Simulation summary

AsNaPb<sub>2</sub>RbSb (Cm, no. 8) by PET-MAD-S 1.6 (machine-learned potential) → compression modulus 22 GPa
HfNNb<sub>2</sub> (P4/nmm, no. 129), (100) surface plane, 8.1 Å film by HSE06 → WF 3.35 eV
Si<sub>7</sub>Sn<sub>5</sub> (Pmm2, no. 25) by PBEsol0 → calculated largest spacing between adjacent energy levels near the Fermi level 0.906 eV, calculated energy of the lowest unoccupied state relative to the highest occupied state 0.906 eV
In<sub>3</sub>Ni<sub>2</sub> (P-3m1, no. 164), iridium substituting for nickel, 1 in 12 by r2SCAN → substitutional energy -0.11 eV